First-principles data

compound & space group & system & method & remark & specific surface energy [J/m^2] \\
\hline
PtCoGe$_{2}$(100) surface & Pmn2$_{1}$, No. 31 & 5.4 Å slab & r²SCAN+rVV10 & doubtful: it includes the strain energy of another functional's geometry & 1.84 \\
NiPd$_{3}$(001) surface & C2/c, No. 15 & 8.8 Å slab & EAM (force field) & - & 1.52 \\